Simulation summary

Q: What does DFT (PBEsol) give for Ba3PbO (Pm-3m) (on the lattice of Sr3PbO)?
A: The density of states N(E) averaged over approximately E_F ± 0.2 eV is 0.229 states/eV per atom, the Hill shear modulus is 38.79 GPa, the isotropic Young's modulus in the Voigt–Reuss–Hill (VRH) scheme is 100.5 GPa, the elastic tensor component C11 is 149.0 GPa, the elastic tensor component C12 is 48.00 GPa and the elastic tensor component C44 is 32.48 GPa.

Q: What does DFT (PBE) give for Nd3CoB4 (No. 71)?
A: The formation enthalpy is -0.01 eV per atom.